Calculated properties

Formula  Space group  System  Functional  Result
N  R-3c  -  the Bethe-Salpeter equation for an X-ray absorption spectrum (on r2SCAN's bands)  cross-section at the first peak of the N K edge by the Bethe-Salpeter equation 13.09 Mb
CaSmMgNbO6 (1 1 1)  Pc  -  r2SCAN meta-GGA  surface energy 1.44 J/m²
ErMn2Si2  I4/mmm  -  r2SCAN meta-GGA  density 7.14 g/cm³; energy above competing phases -56 meV/atom; states at Fermi level 0.37 per eV per atom
Cd2ZnSe3  Imm2  temperature: 300, mass of: Zn, mass: 200.6  Boltzmann equation in r2SCAN+rVV10, with Zn's mass set to 200.6  mean lattice thermal conductivity at 300 K by the Boltzmann equation in r2SCAN, with one element's mass changed 5.75 W/(m K); lattice thermal conductivity in its best direction at 300 K by the Boltzmann equation in r2SCAN, with one element's mass changed 6.26 W/(m K); lattice thermal conductivity in its worst direction at 300 K by the Boltzmann equation in r2SCAN, with one element's mass changed 5.48 W/(m K); ratio of the best direction's lattice thermal conductivity to the worst's at 300 K by the Boltzmann equation in r2SCAN, with one element's mass changed 1.14; mean lattice thermal conductivity with one isotope of each element at 300 K by the Boltzmann equation in r2SCAN, with one element's mass changed 5.96 W/(m K); mean width of the phonons, as a share of their frequency, at 300 K by the Boltzmann equation in r2SCAN, with one element's mass changed 1.69 %